{"formula": "LiHg2GaSe4", "sg": "I-4, tetragonal", "xc": "PBEsol", "hole mass (harmonic mean over directions) [m_e]": 0.227, "shear modulus (Hill average) [GPa]": 15.29, "Young's modulus (Hill average) [GPa]": 41.11, "elastic constant C11 [GPa]": 56.51, "elastic constant C12 [GPa]": 39.27}
{"formula": "InAl3As3Bi", "sg": "Amm2", "xc": "r²SCAN", "hole mass (harmonic mean over directions) [m_e]": 0.155}
{"formula": "IrSbP", "sg": "P2_1/c, monoclinic", "xc": "PBEsol", "remark": "doubtful", "hole mass (harmonic mean over directions) [m_e]": 0.428}
{"formula": "C18H14N2S4", "sg": "P2_1/c, monoclinic", "case": "-0.5% biaxial strain parallel to (100)", "xc": "vdW-DF-C09", "remark": "doubtful", "hole mass (harmonic mean over directions) [m_e]": 4.445}
{"formula": "Ba3CaHf2S8", "sg": "P-3m1", "xc": "r²SCAN", "hole mass (harmonic mean over directions) [m_e]": 0.912}
{"formula": "C5H10N2Te2", "sg": "C2/c, monoclinic", "case": "pressure: 4 GPa", "xc": "LDA", "hole mass (harmonic mean over directions) [m_e]": 0.779}
{"formula": "Pb3Be3S2Se4", "sg": "Cm, monoclinic", "case": "uniaxial [010] strain of +1.5%, laterally clamped", "xc": "TASK", "hole mass (harmonic mean over directions) [m_e]": 0.746}
{"formula": "CdTiO3", "sg": "Pnma", "case": "-1.6% uniaxial strain along [001]", "xc": "r²SCAN", "hole mass (harmonic mean over directions) [m_e]": 4.551, "median energy of the optical transitions [eV]": 5.568, "energy relative to the unstrained cell [meV/atom]": 2.358, "uniaxial stress, positive in tension [GPa]": -4.062}
{"formula": "Cu4ZnCdSi2S4Se4", "sg": "P1", "case": "-1% uniaxial strain along [010]", "xc": "r²SCAN", "hole mass (harmonic mean over directions) [m_e]": 0.486, "energy relative to the unstrained cell [meV/atom]": 0.593, "uniaxial stress, positive in tension [GPa]": -0.844}
{"formula": "Cs2TlPO4", "sg": "Imm2, orthorhombic", "xc": "PBEsol", "remark": "doubtful", "hole mass (harmonic mean over directions) [m_e]": 2.548}
{"formula": "Al2Te3", "sg": "I41md", "xc": "PBEsol", "hole mass (harmonic mean over directions) [m_e]": 0.370, "shear modulus (Hill average) [GPa]": 10.40, "Young's modulus (Hill average) [GPa]": 26.30, "elastic constant C11 [GPa]": 50.18, "elastic constant C12 [GPa]": 11.33}
{"formula": "Hf4ZrS10", "sg": "C2/m, monoclinic", "case": "[010], [001] shear strain component = +3%", "xc": "LDA", "hole mass (harmonic mean over directions) [m_e]": 0.738}
{"formula": "hexagonal La2O3", "case": "[1-100], [0001] shear strain component = +1.5%", "xc": "r²SCAN+SOC", "remark": "doubtful", "hole mass (harmonic mean over directions) [m_e]": 1.663}
{"formula": "CdMg7S6Se2", "sg": "P3m1, trigonal", "xc": "PBEsol", "hole mass (harmonic mean over directions) [m_e]": 0.725}
{"formula": "CdI2-type SiS2", "sg": "P-3m1", "xc": "r²SCAN+D3(BJ)", "hole mass (harmonic mean over directions) [m_e]": 0.496}
{"formula": "Ba2ZnO3", "sg": "P-3m1, trigonal", "xc": "rMS-RPBEl", "hole mass (harmonic mean over directions) [m_e]": 1.008}
{"formula": "Pb4ZnS4Se", "sg": "R3m, rhombohedral", "xc": "r²SCAN", "hole mass (harmonic mean over directions) [m_e]": 0.415}
{"formula": "RuWO4", "sg": "I4_1md, tetragonal", "xc": "mBEEF", "hole mass (harmonic mean over directions) [m_e]": 0.950}
{"formula": "NiGaF5", "sg": "Immm, orthorhombic", "xc": "r²SCAN", "remark": "doubtful", "hole mass (harmonic mean over directions) [m_e]": 8.420}
{"formula": "Ba2HfSe4", "sg": "P2_1/m, monoclinic", "case": "[100], [010] shear strain component = +2.25%", "xc": "r²SCAN", "remark": "doubtful", "hole mass (harmonic mean over directions) [m_e]": 1.399}
{"formula": "InGaZnO4", "sg": "R3m", "case": "-1.5% biaxial strain in the (11-20) plane", "xc": "GAM", "remark": "doubtful", "hole mass (harmonic mean over directions) [m_e]": 1.275}
{"formula": "C6H2I2N2O", "sg": "P2_12_12_1, orthorhombic", "xc": "TASK", "hole mass (harmonic mean over directions) [m_e]": 2.382}
{"formula": "Na3LuCl6", "sg": "R3, rhombohedral", "xc": "PBEsol", "hole mass (harmonic mean over directions) [m_e]": 1.357}
{"formula": "Sc6WO12", "sg": "R-3, rhombohedral", "case": "+2.4% biaxial strain in (0001), no Poisson relaxation", "xc": "PBEsol", "remark": "doubtful", "hole mass (harmonic mean over directions) [m_e]": 5.804}